First-principles data

Y2Nb16C9 in C2/m (close pair) was studied in r2SCAN, where its minimum distance between the two yttrium atoms equals 2.807 Å.